1. AuCuSn2 [P-3m1], (11-20) surface, 4.2 Å film: PBEsol average nearest-neighbor distance 2.603 Å, slab thickness d between the centres of the outermost atoms 2.266 Å, minimum atomic pair distance r_min 2.597 Å
2. TiHfSi2 [Pmc21, no. 26], (010) face, 5.1 Å film: PBE average nearest-neighbor distance 2.517 Å, slab thickness d between the centres of the outermost atoms 4.272 Å, minimum atomic pair distance r_min 2.393 Å
3. AuAsTe2 [P3m1, no. 156], (11-20) face, 9.4 Å film: PBEsol average nearest-neighbor distance 2.621 Å, slab thickness d between the centres of the outermost atoms 6.956 Å, minimum atomic pair distance r_min 2.574 Å
4. TiHfN2 [P4/mmm, no. 123], (110) face, 6.6 Å film: PBE average nearest-neighbor distance 2.138 Å, slab thickness d between the centres of the outermost atoms 4.572 Å, minimum atomic pair distance r_min 2.008 Å
5. B1 lead monoselenide, (110) face, 13.2 Å film: PBE average nearest-neighbor distance 2.900 Å, slab thickness d between the centres of the outermost atoms 10.99 Å, minimum atomic pair distance r_min 2.881 Å
6. Al3InN4 [Cm, no. 8], (010) face, 8.0 Å film: PBEsol average nearest-neighbor distance 1.880 Å, slab thickness d between the centres of the outermost atoms 6.791 Å, minimum atomic pair distance r_min 1.798 Å
7. AgCa [Cmcm, no. 63], (001) face, 9.1 Å film: r2SCAN average nearest-neighbor distance 2.960 Å, slab thickness d between the centres of the outermost atoms 6.821 Å, minimum atomic pair distance r_min 2.804 Å
8. Fe3Re, slab cut parallel to the (0001) plane, about 10 Å thick ({0001} on the underlying hexagonal axes), with Ru for the outermost Fe: PBEsol (remark: doubtful) average nearest-neighbor distance 2.462 Å, thickness excluding van der Waals radii 8.248 Å, d_NN between a substituted site and the rest of the film 2.522 Å
9. CuCo, slab cut parallel to the (11-20) plane, about 7 Å thick, with Ru for the outermost Co: PBEsol average nearest-neighbor distance 2.411 Å, thickness excluding van der Waals radii 6.257 Å, d_NN between a substituted site and the rest of the film 2.400 Å
10. AlRu2Nb [P4/mmm, no. 123], (110) face, 4.4 Å film: PBE average nearest-neighbor distance 2.579 Å, slab thickness d between the centres of the outermost atoms 2.317 Å, minimum atomic pair distance r_min 2.571 Å
11. hexagonal Pd2Ge [P-62m, no. 189], (10-10) face, 5.8 Å film: PBEsol average nearest-neighbor distance 2.487 Å, slab thickness d between the centres of the outermost atoms 4.233 Å, minimum atomic pair distance r_min 2.475 Å
12. Ti2NCl [P-6m2], (11-20) surface, 6.0 Å film: PBE average nearest-neighbor distance 2.141 Å, slab thickness d between the centres of the outermost atoms 5.545 Å, minimum atomic pair distance r_min 1.968 Å
13. GaVSb [P3112, no. 151], (0001) face, 11.6 Å film: PBEsol average nearest-neighbor distance 2.662 Å, slab thickness d between the centres of the outermost atoms 9.892 Å, minimum atomic pair distance r_min 2.558 Å
14. In [Im-3m], (001) surface, 17.2 Å film: PBE average nearest-neighbor distance 3.266 Å, slab thickness d between the centres of the outermost atoms 14.90 Å, minimum atomic pair distance r_min 3.246 Å
15. SnRh2V [I4/mmm, no. 139], (100) face, 8.0 Å film: PBEsol average nearest-neighbor distance 2.618 Å, slab thickness d between the centres of the outermost atoms 6.583 Å, minimum atomic pair distance r_min 2.508 Å
16. w-boron nitride, (10-10) face, 8.8 Å film: PBE average nearest-neighbor distance 1.503 Å, slab thickness d between the centres of the outermost atoms 7.259 Å, minimum atomic pair distance r_min 1.394 Å
17. CoIrSi2 [P21, no. 4], (001) face, 9.3 Å film: PBE average nearest-neighbor distance 2.358 Å, slab thickness d between the centres of the outermost atoms 7.560 Å, minimum atomic pair distance r_min 2.301 Å
18. MoN (molybdenum mononitride) [P63/mmc, no. 194], (11-20) face, 5.7 Å film: PBE average nearest-neighbor distance 2.081 Å, slab thickness d between the centres of the outermost atoms 4.116 Å, minimum atomic pair distance r_min 2.069 Å
19. hexagonal niobium disilicide, (0001) face, 4.4 Å film: r2SCAN average nearest-neighbor distance 2.570 Å, slab thickness d between the centres of the outermost atoms 2.292 Å, minimum atomic pair distance r_min 2.570 Å
20. B2 HfCo [Pm-3m], (110) surface, 8.8 Å film: PBEsol (remark: not the ground state) average nearest-neighbor distance 2.577 Å, slab thickness d between the centres of the outermost atoms 6.644 Å, minimum atomic pair distance r_min 2.502 Å
21. CoRuTaTi [P4mm, no. 99], (110) face, 6.5 Å film: PBE average nearest-neighbor distance 2.584 Å, slab thickness d between the centres of the outermost atoms 4.431 Å, minimum atomic pair distance r_min 2.449 Å
22. Zr2CN [P4/mmm, no. 123], (110) face, 13.8 Å film: PBEsol average nearest-neighbor distance 2.255 Å, slab thickness d between the centres of the outermost atoms 11.62 Å, minimum atomic pair distance r_min 2.159 Å
23. Mo2WNb2 [C2/m, no. 12], (110) face, 4.2 Å film: PBEsol average nearest-neighbor distance 2.476 Å, slab thickness d between the centres of the outermost atoms 2.800 Å, minimum atomic pair distance r_min 2.455 Å
24. In2AlAs3 [I-4m2], (100) surface, 4.2 Å film: r2SCAN average nearest-neighbor distance 2.501 Å, slab thickness d between the centres of the outermost atoms 2.825 Å, minimum atomic pair distance r_min 2.390 Å
25. AlGa2P3 [P3m1, no. 156], (11-20) face, 3.8 Å film: LDA average nearest-neighbor distance 2.269 Å, slab thickness d between the centres of the outermost atoms 2.341 Å, minimum atomic pair distance r_min 2.262 Å
26. β-gallium sesquioxide, (100) face, 6.0 Å film: PBEsol average nearest-neighbor distance 1.868 Å, slab thickness d between the centres of the outermost atoms 4.115 Å, minimum atomic pair distance r_min 1.853 Å
27. SiO2 (silicon(IV) oxide) [Pna21, no. 33], (100) face, 5.1 Å film: PBE average nearest-neighbor distance 1.629 Å, slab thickness d between the centres of the outermost atoms 2.462 Å, minimum atomic pair distance r_min 1.611 Å
28. PAsO4 [Pnma, no. 62], free-standing 2D crystal, 3 layers: PBE+D3(BJ) average nearest-neighbor distance 1.594 Å, thickness excluding van der Waals radii 13.45 Å, mean layer spacing 4.170 Å
29. Te (tellurium) [P3121, no. 152], (0001) face, 11.9 Å film: r2SCAN average nearest-neighbor distance 3.068 Å, slab thickness d between the centres of the outermost atoms 9.208 Å, minimum atomic pair distance r_min 3.063 Å
30. MgLa2TiO6 [P21/c], (010) surface, 8.4 Å film: PBEsol average nearest-neighbor distance 2.017 Å, slab thickness d between the centres of the outermost atoms 7.455 Å, minimum atomic pair distance r_min 1.834 Å
31. Mo2WC3 [Cm, no. 8], (010) face, 5.8 Å film: r2SCAN average nearest-neighbor distance 2.088 Å, slab thickness d between the centres of the outermost atoms 4.181 Å, minimum atomic pair distance r_min 2.026 Å
32. BiSbTe3 [C2/m, no. 12], free-standing 2D crystal, 2 layers: PBE+D3(BJ) average nearest-neighbor distance 3.033 Å, thickness excluding van der Waals radii 17.56 Å, mean layer spacing 10.09 Å